Computed values

## (Be, Ge)-codoped w-GaN with Be on 12.5% and Ge on 12.5% of cation sites, zero stress, one Ga<sub>36</sub>Be<sub>6</sub>Ge<sub>6</sub>N<sub>48</sub> special quasirandom structure (SQS)
DFT (LDA) results
remark: not checked against measurements
open-circuit longitudinal sound velocity along the c axis: 8.23 km s⁻¹

## (Ga, Gd)-codoped w-AlN with Ga on 4.17% and Gd on 4.17% of cation sites, zero stress, one Al<sub>44</sub>Ga<sub>2</sub>Gd<sub>2</sub>N<sub>48</sub> special quasirandom structure (SQS)
DFT (PBEsol) results
open-circuit longitudinal sound velocity along the c axis: 9.84 km s⁻¹